Calculated properties

[CCSD(T)//ωB97X-D3(BJ)] the gas-phase dissociative ionization e⁻ + Si(NCO)4 → Si(NCO)3⁺ + NCO + 2 e⁻ (remark: not checked against measurements): thermochemical threshold Eth(0 K) = 12.62 eV
[binary-encounter-Bethe (BEB) theory on G0W0 levels//ωB97X-D3(BJ)] gaseous AsMe2(NEt2), name: (diethylamino)dimethylarsine (remark: not checked against measurements): electron energy at which the ionization cross section peaks = 70 eV
[transition-state theory on RPBE//r²SCAN+rVV10] otherwise clean InP(111)A 2×2 surface, reaction Cl* + H* → HCl(g) (recombinative desorption) at two bonded surface atoms (In-Cl and P-H), in-plane supercell area 1.80 nm² (remark: r2SCAN+rVV10 missed its lab check on barriers): log10 of the rate coefficient for crossing the barrier, in s⁻¹, at 400 °C = 4.8, log10 of the rate coefficient for crossing the barrier, in s⁻¹, at 550 °C = 6.3, log10 of the rate coefficient for crossing the barrier, in s⁻¹, at 700 °C = 7.4
[r²SCAN+rVV10//rev-vdW-DF2] Langmuir–Hinshelwood step Ru(acac)2* + O* → Ru(acac)* + CH3C(O)2CHC(CH3)O* over Ru(10-11), acac: acetylacetonate (remark: the same calculation in rev-vdW-DF2 missed its lab check; the path may rise further; a much lower path may exist; only an estimate, as no saddle converged): Ea relative to separately adsorbed reactants = 2.40 eV
[rev-vdW-DF2] elementary step Ta(CH3)NCl2(ad) → TaNCl2(ad) + CH3(ad) on ε-TaN(10-11) terminated by N atoms (remark: this method puts whole depositions too far uphill): ΔrE for separately adsorbed species = -0.52 eV
[transition-state theory on r²SCAN+rVV10] non-crystalline Ga2O3, one triplet O2 molecule, at one cell's bottleneck, in a ring of 6 Ga and 6 O atoms, centred 1.56 Å from the nearest atom of the undisturbed glass, closest contact O to O 2.32 Å (remark: not checked against measurements; a learned potential made the glass; bonds of the glass change; the search can miss sites where the gas takes an electron or reacts; uncertain by an order of magnitude or more; a real film may be far more permeable): log10(P in mol/m/s/Pa) for the given cell, dilute-gas regime, 25 °C = -66.6, log10(P in mol/m/s/Pa) for the given cell, dilute-gas regime, 200 °C = -47.7, log10(P in mol/m/s/Pa) for the given cell, dilute-gas regime, 400 °C = -38.0
[r2SCAN] amorphous Ga-Zn oxide (Ga:Zn = 2:1), O atom (bonded to 3 Ga; 2.65 Å from the defect) at an O vacancy holding two H (charge +2; as one H on metal and a hydroxyl; the missing O was bonded to 2 Ga and 1 Zn; nearest metals Zn at 1.7 Å, Ga at 1.8 Å, Ga at 3.1 Å, Ga at 3.3 Å and Ga at 3.3 Å) (remark: not checked against measurements; a learned potential made the glass; includes a lasting rearrangement of the glass; without the cell's charged background, about 0.2 eV higher per unit of positive charge; with the core hole its sign may differ): initial-state ΔBE(O 1s) vs. the O mean in the defect-free film = 0.36 eV, O 1s binding energy shift in the initial-state approximation, relative to the same atom without the defect = 0.01 eV
[HSE06 on r²SCAN geometries] sodium interstitial in amorphous GeSe, net charge +1, Fermi energy at midgap, cell average over ground-state sites (remark: not checked against measurements; a learned potential made the glass): solution energy (atomic Na reference) = -2.71 eV